Computed values

formula  space group  system  theory  isotropic surface stress f (tensile positive) [N/m]
Mg2FeIr5B2  P4/mbm, no. 127  (110) facet, outermost layer a half layer of Fe, subsurface MgIr2  r²SCAN  2.4